First-principles data

Crystal & Space group & Theory & Magnetic moment [μB per atom] \\
\hline
Rb$_{2}$C$_{2}$O$_{4}$ (rubidium oxalate) & Cmmm & r2SCAN & 0.00 \\
Li$_{5}$CaMgBi$_{3}$ & Cm & HSE06 & 0.00 \\
Sr$_{2}$Mn$_{2}$O$_{5}$ & Ama2 & r²SCAN+U & 0.00 \\
KMgP & P4/nmm & PBE & 0.00 \\
RbGd2F7 & Aem2 & PBE & 1.40 \\
V$_{2}$MoCl$_{7}$ & C2/m & r²SCAN+U+rVV10 & 0.00 \\
YAu & Pnma & PBE & 0.00 \\
Mn$_{2}$Au$_{5}$ & C2/m & r2SCAN & 0.00 \\
Ac$_{2}$Co$_{17}$ & R$\bar{3}$m & PBE & 1.35 \\
CuFe$_{2}$CrS$_{5}$ & Pm & r2SCAN & 0.00 \\
SrYRu$_{3}$Si$_{3}$ & P4/nmm & r2SCAN & 0.00 \\
BaBi$_{3}$ & P6$_{3}$/mmc & r2SCAN & 0.00 \\
Li$_{3}$RhO$_{3}$ & P$\bar{1}$ & r2SCAN & 0.00 \\
shandite Ni$_{3}$Pb$_{2}$S$_{2}$ & - & r2SCAN & 0.00 \\
CoMnF$_{6}$ & C2 & PBE+U & 0.00 \\
Nb$_{4}$Se & P4$_{2}$/m & r2SCAN & 0.00 \\